- AlB2-type MgB2, uniaxially strained by +1.6% along [0001]: GGA-PBEsol electronic mean free path at room temperature 18.48 nm
- B1 ScS: r²SCAN electronic mean free path at room temperature 2.592 nm
- rock-salt SnAs [Fm-3m]: GGA-PBEsol electronic mean free path at room temperature 12.55 nm
- HfNbN2 [P-6m2, hexagonal]: GGA-PBEsol (remark: doubtful) electronic mean free path at room temperature 5.051 nm
- Cu3Au-type ScPt3: GGA-PBEsol electronic mean free path at room temperature 9.223 nm
- rock-salt YS [Fm-3m, cubic]: GGA-PBEsol electronic mean free path at room temperature 5.158 nm
- AuCu3-type YIn3 [Pm-3m], at 8 GPa: GGA-PBEsol electronic mean free path at room temperature 12.81 nm
- YAl2Si2 [P-3m1, trigonal]: r²SCAN (remark: doubtful) electronic mean free path at room temperature 11.86 nm